Computed values

According to DFT (PBEsol), the point defect N_O (4-fold site) in KCrS2O8 [P-3] (on 1 of 24 sublattice sites) has a cell spin magnetic moment of 8 μ_B and a largest local magnetic moment (spin contribution) of 2.288 μ_B. At the r2SCAN meta-GGA level, Mn substituting for Cr in RbMgCrF6 [P312] (1 in 6) shows a cell spin magnetic moment of 19 μ_B and a largest local magnetic moment (spin contribution) of 3.421 μ_B. At the rVV10 level, the point defect Sn_Ti in TiMnTe4 [P-3m1] (on 1 of 4 sublattice sites) (remark: doubtful) shows a cell spin magnetic moment of 12.01 μ_B. At the r²SCAN+rVV10 level, the point defect Cr_Ta in Ta2O5 [Pmmn] (dopant: Cr, 12.5%) shows a cell spin magnetic moment of 1 μ_B. According to mBEEF, the neutral point defect V_La in hexagonal LaH3O3 (28-site supercell) has a cell spin magnetic moment of 3.001 μ_B and a largest local magnetic moment (spin contribution) of 0.371 μ_B. At the DFT (PBEsol) level, the neutral point defect V_Se (site 3 of 3) in ordered HfSe1.5Te0.5 [P2/m] (24-site supercell) (remark: doubtful: the moment doesn't fit the electron count, so bands are partly filled on this k-mesh) shows a cell spin magnetic moment of 1.643 μ_B and a largest local magnetic moment (spin contribution) of 0.232 μ_B. At the DFT (PBEsol) level, Mn substituting for Zn in Zn2SiO4 [I-42d] (1 in 12) shows a cell spin magnetic moment of 5 μ_B and a largest local magnetic moment (spin contribution) of 4.094 μ_B. At the r²SCAN+D3(BJ) level, Pb substituting for S in β-GaS [P63/mmc] (1 in 16) (remark: doubtful: the moment doesn't fit the electron count, so bands are partly filled on this k-mesh) shows a cell spin magnetic moment of 0.627 μ_B and a largest local magnetic moment (spin contribution) of 0.125 μ_B. At the DFT (PBEsol) level, a neutral Al vacancy (site 3 of 4) in GaAlP2 [P3m1] (48-atom cell) shows a cell spin magnetic moment of 0.957 μ_B and a largest local magnetic moment (spin contribution) of 0.280 μ_B. According to HSE06 hybrid DFT, the point defect Er_Al (site 2 of 5) in Ga3Al5N7P [P3m1] (on 1 of 15 sublattice sites) (remark: doubtful) has a cell spin magnetic moment of 3.222 μ_B and a largest local magnetic moment (spin contribution) of 2.974 μ_B. According to WC, the neutral point defect V_P in BaMgPF [P4/nmm] (64-site supercell) (remark: doubtful) has a cell spin magnetic moment of 0.500 μ_B and a largest local magnetic moment (spin contribution) of 0.010 μ_B. At the vdW-DF-cx level, the point defect Ni_Ge in 2H-Ge (on 1 of 48 sublattice sites) (remark: doubtful) shows a cell spin magnetic moment of 0.000 μ_B.